Calculated properties

green phase BaTm2CuO5; revPBE (remark: 4f moments left out); spin magnetic moment of Cu 0.54 μ_B